Calculated properties

Mn2VGa3 (P4/mmm)
functional: PBEsol
density of states within about 0.4 eV of the Fermi level: 0.560 states/eV per atom
largest spin moment on one atom: 2.531 μB

Y2FeC2 (#12), -1.5% equibiaxial strain in (001)
functional: PBEsol
volume: 14.8 Å³/atom